{"compound": "ordered GeHf0.5Ti0.5O3(11-20)", "space_group": "R3m", "system": "8.4 Å thick", "method": "HSE06", "mean nearest-neighbour distance [Å]": 1.818, "separation of the film's two opposite outermost atomic planes [Å]": 11.18, "shortest interatomic contact [Å]": 1.723}
{"compound": "NbAlO4(001)", "space_group": "P2/c", "system": "12.2 Å thick", "method": "HSE06", "mean nearest-neighbour distance [Å]": 1.860, "separation of the film's two opposite outermost atomic planes [Å]": 11.34, "shortest interatomic contact [Å]": 1.803}
{"compound": "AgPd8Te2(100)", "space_group": "C2/m", "system": "13.8 Å thick", "method": "PBEsol", "mean nearest-neighbour distance [Å]": 2.660, "separation of the film's two opposite outermost atomic planes [Å]": 12.49, "shortest interatomic contact [Å]": 2.583}
{"compound": "Ga2Te5", "space_group": "Cmc21", "system": "two-dimensional crystal, number of layers: 1", "method": "HSE06+D3", "mean nearest-neighbour distance [Å]": 2.657, "thickness excluding van der Waals radii [Å]": 4.028, "a-axis lattice constant [Å]": 4.149, "b-axis lattice constant [Å]": 16.19}
{"compound": "ordered Pb2CdSe2.5Te0.5(10-10)", "space_group": "P-3m1", "system": "7.4 Å thick", "method": "HSE06", "mean nearest-neighbour distance [Å]": 2.745, "separation of the film's two opposite outermost atomic planes [Å]": 8.037, "shortest interatomic contact [Å]": 2.588}
{"compound": "InZnPd2(110)", "space_group": "Fm-3m", "system": "11.1 Å thick", "method": "r2SCAN", "mean nearest-neighbour distance [Å]": 2.682, "separation of the film's two opposite outermost atomic planes [Å]": 9.412, "shortest interatomic contact [Å]": 2.620}
{"compound": "Cu3Sn", "system": "(0001) film, about 8 Å thick, with Al for the outermost Sn", "method": "PBEsol", "mean nearest-neighbour distance [Å]": 2.575, "thickness excluding van der Waals radii [Å]": 6.264, "substituent–host NN distance in the slab [Å]": 2.641}
{"compound": "AgGaSTe", "space_group": "Cc", "system": "(010) surface, 8.4 Å film", "method": "HSE06", "mean nearest-neighbour distance [Å]": 2.443, "separation of the film's two opposite outermost atomic planes [Å]": 7.664, "shortest interatomic contact [Å]": 2.280}
{"compound": "Pt3Ca4(10-11)", "space_group": "R-3m", "system": "8.3 Å thick", "method": "r2SCAN", "mean nearest-neighbour distance [Å]": 2.826, "separation of the film's two opposite outermost atomic planes [Å]": 7.277, "shortest interatomic contact [Å]": 2.742}
{"compound": "TaW", "space_group": "Fd-3m", "system": "(110) surface, 6.8 Å film", "method": "r2SCAN", "mean nearest-neighbour distance [Å]": 2.736, "separation of the film's two opposite outermost atomic planes [Å]": 4.609, "shortest interatomic contact [Å]": 2.703}
{"compound": "ordered Mg0.4Cd0.6Se0.4Te0.6(010)", "space_group": "Cm", "system": "6.7 Å thick", "method": "HSE06", "mean nearest-neighbour distance [Å]": 2.636, "separation of the film's two opposite outermost atomic planes [Å]": 5.009, "shortest interatomic contact [Å]": 2.512}
{"compound": "RuHf2Si2(010)", "space_group": "C2/m", "system": "4.0 Å thick", "method": "r2SCAN", "mean nearest-neighbour distance [Å]": 2.520, "separation of the film's two opposite outermost atomic planes [Å]": 2.633, "shortest interatomic contact [Å]": 2.406}
{"compound": "AuRhMg2(110)", "space_group": "Fm-3m", "system": "6.7 Å thick", "method": "r2SCAN", "mean nearest-neighbour distance [Å]": 2.684, "separation of the film's two opposite outermost atomic planes [Å]": 4.703, "shortest interatomic contact [Å]": 2.610}
{"compound": "Al2CuSe3I(010)", "space_group": "Cm", "system": "9.7 Å thick", "method": "r2SCAN", "mean nearest-neighbour distance [Å]": 2.357, "separation of the film's two opposite outermost atomic planes [Å]": 9.119, "shortest interatomic contact [Å]": 2.245}
{"compound": "KGeNO", "space_group": "Pca21", "system": "(100) surface, 14.4 Å film", "method": "HSE06", "mean nearest-neighbour distance [Å]": 1.981, "separation of the film's two opposite outermost atomic planes [Å]": 12.93, "shortest interatomic contact [Å]": 1.700}
{"compound": "PtVB(001)", "space_group": "Cmcm", "system": "10.2 Å thick", "method": "r2SCAN", "mean nearest-neighbour distance [Å]": 2.065, "separation of the film's two opposite outermost atomic planes [Å]": 8.835, "shortest interatomic contact [Å]": 1.736}
{"compound": "W3VCN3(11-20)", "space_group": "P3m1", "system": "5.7 Å thick", "method": "r2SCAN", "mean nearest-neighbour distance [Å]": 2.042, "separation of the film's two opposite outermost atomic planes [Å]": 4.155, "shortest interatomic contact [Å]": 1.930}
{"compound": "Al3PAs2", "space_group": "I-4m2", "system": "(100) surface, 4.0 Å film", "method": "PBEsol", "mean nearest-neighbour distance [Å]": 2.357, "separation of the film's two opposite outermost atomic planes [Å]": 2.635, "shortest interatomic contact [Å]": 2.295}
{"compound": "HfCoSi", "space_group": "Pnma", "system": "(010) surface, 5.7 Å film", "method": "r2SCAN", "mean nearest-neighbour distance [Å]": 2.418, "separation of the film's two opposite outermost atomic planes [Å]": 4.002, "shortest interatomic contact [Å]": 2.296}
{"compound": "GeSiCSn", "space_group": "Pmm2", "system": "(010) surface, 13.2 Å film", "method": "r2SCAN", "mean nearest-neighbour distance [Å]": 2.199, "separation of the film's two opposite outermost atomic planes [Å]": 12.52, "shortest interatomic contact [Å]": 1.932}
{"compound": "Cu2I3", "space_group": "Cc", "system": "(010) surface, 6.1 Å film", "method": "r2SCAN", "mean nearest-neighbour distance [Å]": 2.505, "separation of the film's two opposite outermost atomic planes [Å]": 4.341, "shortest interatomic contact [Å]": 2.480}
{"compound": "NiWTi2(110)", "space_group": "P4/mmm", "system": "8.8 Å thick", "method": "r2SCAN", "mean nearest-neighbour distance [Å]": 2.547, "separation of the film's two opposite outermost atomic planes [Å]": 6.501, "shortest interatomic contact [Å]": 2.463}
{"compound": "AlIn6Mg5(001)", "space_group": "Immm", "system": "6.8 Å thick", "method": "r2SCAN", "mean nearest-neighbour distance [Å]": 3.108, "separation of the film's two opposite outermost atomic planes [Å]": 4.638, "shortest interatomic contact [Å]": 3.066}
{"compound": "AuIr2Y3Mg3(10-10)", "space_group": "P-62m", "system": "19.1 Å thick", "method": "r2SCAN", "mean nearest-neighbour distance [Å]": 2.775, "separation of the film's two opposite outermost atomic planes [Å]": 17.88, "shortest interatomic contact [Å]": 2.603}
{"compound": "PtCo2Mo(100)", "space_group": "I-4m2", "system": "7.3 Å thick", "method": "r2SCAN", "mean nearest-neighbour distance [Å]": 2.564, "separation of the film's two opposite outermost atomic planes [Å]": 5.552, "shortest interatomic contact [Å]": 2.525}
{"compound": "TmKS2(11-20)", "space_group": "R-3m", "system": "6.0 Å thick", "method": "PBEsol", "mean nearest-neighbour distance [Å]": 2.736, "separation of the film's two opposite outermost atomic planes [Å]": 4.379, "shortest interatomic contact [Å]": 2.575}
{"compound": "Zr2TiSi2", "space_group": "P4/mbm", "system": "(100) surface, 6.8 Å film", "method": "r2SCAN", "mean nearest-neighbour distance [Å]": 2.583, "separation of the film's two opposite outermost atomic planes [Å]": 5.612, "shortest interatomic contact [Å]": 2.405}
{"compound": "ordered In0.25Ga0.25Al0.5N(010)", "space_group": "C2/m", "system": "7.5 Å thick", "method": "r2SCAN", "mean nearest-neighbour distance [Å]": 1.996, "separation of the film's two opposite outermost atomic planes [Å]": 6.404, "shortest interatomic contact [Å]": 1.883}
{"compound": "Mg2ZrIr3", "space_group": "Cmmm", "system": "(010) surface, 6.7 Å film", "method": "r2SCAN", "mean nearest-neighbour distance [Å]": 2.642, "separation of the film's two opposite outermost atomic planes [Å]": 4.975, "shortest interatomic contact [Å]": 2.572}
{"compound": "CsTiO6I", "space_group": "P312", "system": "(11-20) surface, 7.8 Å film", "method": "HSE06", "mean nearest-neighbour distance [Å]": 1.942, "separation of the film's two opposite outermost atomic planes [Å]": 7.871, "shortest interatomic contact [Å]": 1.625}
{"compound": "IrFeTi2(110)", "space_group": "Fm-3m", "system": "4.3 Å thick", "method": "PBEsol", "mean nearest-neighbour distance [Å]": 2.416, "separation of the film's two opposite outermost atomic planes [Å]": 2.123, "shortest interatomic contact [Å]": 2.384}
{"compound": "Ni2B", "space_group": "Fm-3m", "system": "(311) surface, 8.7 Å film", "method": "r2SCAN", "mean nearest-neighbour distance [Å]": 1.986, "separation of the film's two opposite outermost atomic planes [Å]": 7.585, "shortest interatomic contact [Å]": 1.912}